According to r²SCAN, GeMo₂SiSb₂ (No. 115) has a formation energy from the elements of -0.02 eV/atom. At the N12 level, Bi₂SrBaNa₂ (No. 115) shows a formation energy from the elements of -0.48 eV/atom.